{"formula": "hexagonal La2O3", "sg": "P-3m1", "case": "Sn on La's site, net spin 0 μB at charge -1 and 1 μB at charge -2, in a metastable form at charge -1", "xc": "HSE06 hybrid DFT", "remark": "one charge is never the lowest (negative U); such values missed their lab check", "reorganisation energy λ for q = -1, starting at the q = -2 equilibrium geometry [eV]": 1.83}
{"formula": "Mg diffusion along the Σ13 (320)[001] symmetric tilt grain boundary in fcc Cu", "xc": "GGA-PBEsol", "remark": "the same calculation in r2SCAN missed its lab check", "segregation energy from the energetically most favorable site in bulk copper (negative if exothermic) [eV]": -0.75}
{"formula": "B3-type AlN with cation-site occupancies of 4.17% Be and 4.17% Sn", "case": "zero external stress, random alloy modelled by one Al₄₄Be₂Sn₂N₄₈ SQS", "xc": "r2SCAN+rVV10", "remark": "the same calculation in HSE06 missed its lab check", "calculated band gap (counting any defect levels) [eV]": 3.27}
{"formula": "Hf₀.₅Zr₀.₅O₂ in the polar orthorhombic Pca2_1 structure with Al replacing 3.12% and Gd replacing 3.12% of the cations, charge-balanced by vacancies on 1.56% of the O sites", "case": "mechanically free, single Hf₁₅Zr₁₅AlGdO₆₃ SQS, monodomain, long axis as 1, polarization as 3, sign of P taken from the fluorite reference", "xc": "r2SCAN meta-GGA", "remark": "not checked against measurements", "stiffness tensor element c44 [GPa]": 81, "stiffness tensor element c55 [GPa]": 71, "stiffness tensor element c66 [GPa]": 111}
{"formula": "SiO₂/Si(111) (model 2)", "case": "O atom (bonded to 2 Si at 1.60 to 1.61 Å with an angle of 162°; 4.4 Å from the defect's centre; 1.8 Å into the amorphous SiO2 from the interface) at a Si dangling bond (backed by three Si, a centre of the Pb family) (charge +1; 1.5 Å into the Si from the interface) in a stack", "xc": "r2SCAN ΔSCF on HSE06 geometries", "remark": "atoms' shifts narrowly missed their lab check; one small model of the interface", "O 1s CLS vs. mean BE inside defect-free a-SiO₂ [eV]": -0.13}
{"formula": "clean Pt(111)", "case": "surface Pt atom (bonded to H and 9 Pt, and to C of the adsorbate; 0.2 Å above the adsorbate-free surface's top heavy atom) beside reacted dicobalt hexacarbonyl tert-butylacetylene (split into C12H9Co2O6 (on Pt) and H (on Pt)), 0.94 nm⁻² coverage", "xc": "r2SCAN+rVV10", "remark": "other products may be lower", "bond length d(Pt-H) [Å]": 1.92, "min. Pt-Pt bond distance [Å]": 2.71, "longest Pt–Pt bond length [Å]": 2.97, "interatomic distance of the Pt-C bond (substrate to adsorbate) [Å]": 2.15}
{"formula": "cyclo[CCCCHCH]* on D0₂₃-ZrAl₃(110), Al termination", "xc": "optB88-vdW//rev-vdW-DF2", "remark": "the same calculation in rev-vdW-DF2 missed its lab check", "E_f (vs. CH₄(g), H₂(g)) [eV]": 6.43}
{"formula": "reactant complex of the gas-phase protolysis TaH2Cp2Cl + HCl → TaHCp2Cl2 + H2", "case": "singlet state", "xc": "r2SCAN-D4//ωB97X-D3(BJ)", "remark": "not checked against measurements", "enthalpy relative to the separated reactants at 298 K [kJ mol⁻¹]": -33.3}
{"formula": "hydroxylated α-Al2O3(0001), with 15.3 bridging OH per nm²", "case": "N atom (in C9H24N3Zr; bonded to 2 C and Zr; accepting an H bond from O; one of 3 alike) of the adsorbed product of the step O-H* + Zr(NEtMe)4 → O-Zr(NEtMe)3* + HNEtMe, coverage 0.73 per nm²", "xc": "PBEsol ΔSCF on r2SCAN+rVV10 geometries", "remark": "its lab check passed, but had no case like this; the product may have lower forms", "N 1s core ionization energy (relative to the vacuum level of the surface with no adsorbate, calibrated using one experimental peak) [eV]": 401.45}
{"formula": "interstitial F at the Σ9 (221)[1-10] symmetric tilt grain boundary in fluorite CoSi2", "case": "1.27 nm² per solute atom", "xc": "RPBE", "remark": "not checked against measurements; the two sides sheared, so it depends on the coverage", "segregation energy from its most stable form, which pushes one Co off its site into an interstice, in bulk CoSi2 (negative if bound) (most stable site) [eV]": -0.46}
{"formula": "Ca-decorated bcc Mo Σ3(110) twist GB", "case": "0.84 nm² per solute atom", "xc": "GGA-PBEsol", "remark": "the same calculation in r2SCAN missed its lab check", "segregation energy at the most stable site, relative to a substitutional site in bulk Mo (negative = favorable segregation) [eV]": 0.00}
{"formula": "hydroxylated monoclinic HfO₂(1̄11) surface (2.3 terminal OH/nm², 2.3 bridging OH/nm²)", "case": "C atom (in a molecule with no bond to the surface; bonded to 2 H and 2 C; one of 2 alike) of intact adsorbed Ru(EtCp)2, 0.76 nm⁻² coverage", "xc": "r2SCAN ΔSCF on r2SCAN+rVV10 geometries", "remark": "not checked against measurements", "core-level C 1s binding-energy shift (relative to C bonded to 2 H and 2 C in gaseous Ru(EtCp)2) [eV]": -0.24, "initial-state part of the C 1s shift (relative to C bonded to 2 H and 2 C in gaseous Ru(EtCp)2) [eV]": 0.53, "final-state (screening) part of the C 1s shift (relative to C bonded to 2 H and 2 C in gaseous Ru(EtCp)2) [eV]": -0.77}